DFT results

Calculations on a lone Rh adatom at a step of Cu(100) whose edge runs along a close-packed row with transition-state theory on PBEsol with r2SCAN+rVV10's prefactor (remark: the same calculation in r2SCAN+rVV10 missed its lab check on barriers; the adatom is metastable, as it's lower once it enters or rearranges the surface; the prefactor is assumed, and may be tenfold off) yield a step-edge exchange rate per path for adatom descent at 25 °C of 7600 s⁻¹, a step-edge exchange rate per path for adatom descent at 100 °C of 430000 s⁻¹, a step-edge exchange rate per path for adatom descent at 250 °C of 4.3e+07 s⁻¹ and a step-edge exchange rate per path for adatom descent at 400 °C of 5.4e+08 s⁻¹.
Calculations on a single nickel adatom at an A-type step, with its square microfacet, on Ru(0001) with transition-state theory on r2SCAN+rVV10 with PBEsol's prefactor (remark: this method missed its lab check on barriers; the slab's magnetism may be an artefact; the prefactor is assumed, and may be tenfold off) yield a step-edge exchange rate per path for adatom descent at 25 °C of 0.66 s⁻¹, a step-edge exchange rate per path for adatom descent at 100 °C of 240 s⁻¹, a step-edge exchange rate per path for adatom descent at 250 °C of 200000 s⁻¹ and a step-edge exchange rate per path for adatom descent at 400 °C of 8.1e+06 s⁻¹.
Calculations on a lone Pt adatom at a step of Mo(110) whose edge runs along a close-packed row with transition-state theory on RPBE with r2SCAN+rVV10's prefactor (remark: the same calculation in r2SCAN+rVV10 missed its lab check on barriers; the prefactor is assumed, and may be tenfold off) yield a step-edge exchange rate per path for adatom descent at 25 °C of 0.00087 s⁻¹, a step-edge exchange rate per path for adatom descent at 100 °C of 0.93 s⁻¹, a step-edge exchange rate per path for adatom descent at 250 °C of 2600 s⁻¹ and a step-edge exchange rate per path for adatom descent at 400 °C of 210000 s⁻¹.
Calculations on Rh/Rh(111), single adatom at an A-type step with alternating Rh and Ti edge atoms with transition-state theory on r2SCAN+rVV10 with PBEsol's prefactor (remark: this method missed its lab check on barriers; the slab's magnetism may be an artefact; the added element's arrangement is assumed; the prefactor is assumed, and may be tenfold off; only a scale, as the barrier is under 3 kT) yield a step-edge exchange rate per path for adatom descent at 25 °C of 9.9e+11 s⁻¹, a step-edge exchange rate per path for adatom descent at 100 °C of 1.2e+12 s⁻¹, a step-edge exchange rate per path for adatom descent at 250 °C of 1.4e+12 s⁻¹ and a step-edge exchange rate per path for adatom descent at 400 °C of 1.6e+12 s⁻¹.
With transition-state theory on r2SCAN+rVV10, we obtain for a lone Ir adatom at an A-type step edge on the Ir(111) surface (remark: this method missed its lab check on barriers; the prefactor is assumed, and may be tenfold off) a step-edge exchange rate per path for adatom descent at 25 °C of 1.5e+06 s⁻¹, a step-edge exchange rate per path for adatom descent at 100 °C of 2.7e+07 s⁻¹, a step-edge exchange rate per path for adatom descent at 250 °C of 7.2e+08 s⁻¹ and a step-edge exchange rate per path for adatom descent at 400 °C of 4.5e+09 s⁻¹.
Calculations on a single Mo adatom at a close-packed step of W(110) with transition-state theory on PBEsol with r2SCAN+rVV10's prefactor (remark: the same calculation in r2SCAN+rVV10 missed its lab check on barriers; the prefactor is assumed, and may be tenfold off) yield a step-edge exchange rate per path for adatom descent at 25 °C of 1.2e-09 s⁻¹, a step-edge exchange rate per path for adatom descent at 100 °C of 2.2e-05 s⁻¹, a step-edge exchange rate per path for adatom descent at 250 °C of 1.6 s⁻¹ and a step-edge exchange rate per path for adatom descent at 400 °C of 780 s⁻¹.
Calculations on a single Al adatom at an A step (with a square microfacet), with Ge in every second site of its edge, of Al(111) with transition-state theory on RPBE with r2SCAN+rVV10's prefactor (remark: the same calculation in r2SCAN+rVV10 missed its lab check on barriers; the adatom is metastable, as it's lower once it enters or rearranges the surface; the added element's arrangement is assumed; the prefactor is assumed, and may be tenfold off; only a scale, as the barrier is under 3 kT) yield a step-edge exchange rate per path for adatom descent at 250 °C of 1.9e+11 s⁻¹ and a step-edge exchange rate per path for adatom descent at 400 °C of 3.5e+11 s⁻¹.